Simulation summary

Crystal, Case, Method, Remark, Doping-induced valence band edge shift (aligned at the host cores) [eV], VBM spectral weight [%], Lu-projected weight of the valence-band edge [%], "CBM shift upon doping, with host-core alignment [eV]", Bloch spectral weight of the CB edge [%], Lu share of the CB edge [%]
ZnO (P63mc) with Lu on 6.25% of the Zn sites (2.6×10²¹ cm⁻³), "periodic array of neutral dopants, at the undoped r2SCAN lattice, no spin-orbit coupling", LAK on r2SCAN geometries, not checked against measurements, -0.008, 77, 0.1, -0.006, 98, 4.3